Simulation summary

Within r2SCAN+U, orthorhombic WHfO4 (Cmmm) is found to have a ΔHf of -2.88 eV/atom.

A (0 0 1) slab of triclinic Th3La3Cs2Ge5Se7 (P1) was studied in GGA-PBEsol, where its γ_surf equals 0.20 J/m².

Within GGA-PBEsol, cubic Ga2ReW3C (Fd-3m) is found to have a ΔHf of 0.07 eV/atom.

monoclinic Si6P2S9 (C2) was studied in the study of doping limits (r2SCAN, against HSE06's band edges), where its p-type dopability limit above the valence band edge equals 0.74 eV and its n-type Fermi-level pinning position below the conduction band edge equals 0.35 eV.

orthorhombic B2AsP (Cmmm) was studied in HSE, where its theoretical band gap Eg equals 1.17 eV.

Within r²SCAN, orthorhombic Cu6AgO8 (Pmn21) (remark: the magnetic order is undecided) is found to have a largest local moment of 0.57 μ_B, a μ_0M_s of 0.00 T and a Fermi-level spin polarization magnitude of 0.00 %.

Within r2SCAN+rVV10, rhombohedral Y3N2 (R-3m) (remark: the magnetic order is undecided) is found to have a largest local moment of 0.10 μ_B, a μ_0M_s of 0.02 T and a lowest energy among non-FM spin configurations, referenced to FM of 2 meV per magnetic atom.

Within r²SCAN, a (10-10) slab of hexagonal GaCo3 (P63/mmc) is found to have a γ_surf of 1.43 J/m².

Within r²SCAN, cubic ZnBe7Pd8 (Pm-3m) is found to have a ΔHf of -0.55 eV/atom.

orthorhombic CdRa2O3 (Pnma) was studied in r2SCAN+rVV10, where its theoretical band gap Eg equals 1.88 eV.

V8FeNi7Cu8 (Pm) was studied in r²SCAN, where its largest local moment equals 2.12 μ_B, its μ_0M_s equals 0.00 T, its Fermi-level spin polarization magnitude equals 0.00 % and its lowest energy among non-FM spin configurations, referenced to FM equals -14 meV per magnetic atom.

LiBeGa4As5 (I-4) was studied in r²SCAN, where its m*e along the lightest axis equals 0.14 mₑ, its electron effective mass in the heaviest direction equals 0.14 mₑ, its energy of the next band above the CBM at the same k-point, relative to the CBM equals 2.12 eV, its smallest splitting between the lowest and next conduction bands near the conduction band minimum equals 1.17 eV, its energy of the lowest opposite-spin conduction state above the conduction band minimum equals 0.00 eV and its mh* along the lightest direction equals 0.31 mₑ.